First-principles data

Formula & Symmetry & Case & Theory & Remark & Result \\
\hline
AlLuPd & P$\bar{6}$2m & - & PBEsol + Boltzmann transport & the same calculation in r2SCAN missed its lab check; the lattice has imaginary phonons at 295 K in one or more functionals & ρ$_a$(295 K), phonon-limited 38.3 μΩ cm; ρ$_{ph}$ along the c axis at 295 K 16.8 μΩ cm; phonon-limited electrical resistivity at 295 K, averaged over directions 26.8 μΩ cm \\
Rh$_2$Si$_2$Y & I4/mmm & - & r2SCAN + Boltzmann transport & this method missed its lab check & ρ$_a$(295 K), phonon-limited 25.7 μΩ cm; ρ$_{ph}$ along the c axis at 295 K 11.9 μΩ cm; phonon-limited electrical resistivity at 295 K, averaged over directions 18.5 μΩ cm \\
Re2C & P63/mmc & - & PBEsol + Boltzmann transport & the same calculation in r2SCAN missed its lab check & ρ$_a$(295 K), phonon-limited 10.3 μΩ cm; ρ$_{ph}$ along the c axis at 295 K 3.97 μΩ cm; phonon-limited electrical resistivity at 295 K, averaged over directions 6.73 μΩ cm \\
gamma′-AlCu$_3$ & - & axes labelled so that a is shorter than b & PBEsol + Boltzmann transport & the same calculation in r2SCAN missed its lab check & ρ$_a$(295 K), phonon-limited 3.47 μΩ cm; ρ$_{ph}$ along the b axis at 295 K 5.17 μΩ cm; ρ$_{ph}$ along the c axis at 295 K 5.16 μΩ cm; phonon-limited electrical resistivity at 295 K, averaged over directions 4.44 μΩ cm \\
Heusler Au$_2$InSc & - & - & PBEsol + Boltzmann transport with electron-phonon scattering & the same calculation in r2SCAN missed its lab check; the phonons aren't converged & ρ$_{ph}$(295 K) 23.6 μΩ cm; electron mean free path λ at 295 K, from the ρλ product and the phonon-limited resistivity 4.69 nm \\
beta-MgPd3 & Pm-3m & - & r2SCAN + SOC + Boltzmann transport & the same calculation in r2SCAN missed its lab check & ρ$_{ph}$(295 K) 8.96 μΩ cm; ρ$_{ph}$(373 K) 11.4 μΩ cm; ρ$_{ph}$(673 K) 20.4 μΩ cm \\
Cu3Au-type Ir$_3$Nb & - & - & RPBE + Boltzmann transport with electron-phonon scattering & the same calculation in r2SCAN missed its lab check & ρ$_{ph}$(295 K) 8.60 μΩ cm; electron mean free path λ at 295 K, from the ρλ product and the phonon-limited resistivity 14.5 nm \\
L10 CdPt & - & - & RPBE + Boltzmann transport with electron-phonon scattering & the same calculation in r2SCAN missed its lab check & ρ$_a$(295 K), phonon-limited 5.56 μΩ cm; ρ$_{ph}$ along the c axis at 295 K 3.21 μΩ cm; resistivity due to phonon scattering at T = 295 K (1/σ$_{avg}$, with σ averaged over directions) 4.47 μΩ cm; electron mean free path λ at 295 K, from the ρλ product and the phonon-limited resistivity 26.0 nm \\
AgO & P42/mmc & - & RPBE + Boltzmann transport with electron-phonon scattering & the same calculation in r2SCAN missed its lab check & ρ$_a$(295 K), phonon-limited 109 μΩ cm; ρ$_{ph}$ along the c axis at 295 K 63.4 μΩ cm; resistivity due to phonon scattering at T = 295 K (1/σ$_{avg}$, with σ averaged over directions) 88.0 μΩ cm; electron mean free path λ at 295 K, from the ρλ product and the phonon-limited resistivity 2.12 nm \\
B20 CoSi & P213 & - & r2SCAN + Boltzmann transport & this method missed its lab check & ρ$_{ph}$(295 K) 72.1 μΩ cm; ρ$_{ph}$(373 K) 78.5 μΩ cm; ρ$_{ph}$(673 K) 102 μΩ cm \\
half-Heusler MgPtSb & F-43m & - & PBEsol + Boltzmann transport with electron-phonon scattering & the same calculation in r2SCAN missed its lab check & ρ$_{ph}$(295 K) 11.8 μΩ cm; electron mean free path λ at 295 K, from the ρλ product and the phonon-limited resistivity 9.69 nm \\
AuHf & P4/nmm & - & r2SCAN + Boltzmann transport with electron-phonon scattering & this method missed its lab check & ρ$_a$(295 K), phonon-limited 13.2 μΩ cm; ρ$_{ph}$ along the c axis at 295 K 25.7 μΩ cm; resistivity due to phonon scattering at T = 295 K (1/σ$_{avg}$, with σ averaged over directions) 15.8 μΩ cm; electron mean free path λ at 295 K, from the ρλ product and the phonon-limited resistivity 9.22 nm \\
CrB-type niobium monoboride & - & - & r2SCAN + Boltzmann transport & this method missed its lab check & ρ$_a$(295 K), phonon-limited 12.4 μΩ cm; ρ$_{ph}$ along the b axis at 295 K 8.71 μΩ cm; ρ$_{ph}$ along the c axis at 295 K 8.17 μΩ cm; phonon-limited electrical resistivity at 295 K, averaged over directions 9.44 μΩ cm \\
BNi$_4$Y & P6/mmm & - & r2SCAN + Boltzmann transport & this method missed its lab check & ρ$_a$(295 K), phonon-limited 28.5 μΩ cm; ρ$_{ph}$ along the c axis at 295 K 9.84 μΩ cm; phonon-limited electrical resistivity at 295 K, averaged over directions 17.4 μΩ cm \\
Cu$_2$LiSi & Fm$\bar{3}$m & - & RPBE + Boltzmann transport & the same calculation in r2SCAN missed its lab check & ρ$_{ph}$(295 K) 5.94 μΩ cm; ρ$_{ph}$(373 K) 7.73 μΩ cm; ρ$_{ph}$(673 K) 14.4 μΩ cm \\
LuPd$_2$Si$_2$ & I4/mmm & - & RPBE + Boltzmann transport & the same calculation in r2SCAN missed its lab check & ρ$_a$(295 K), phonon-limited 24.1 μΩ cm; ρ$_{ph}$ along the c axis at 295 K 10.2 μΩ cm; phonon-limited electrical resistivity at 295 K, averaged over directions 16.6 μΩ cm \\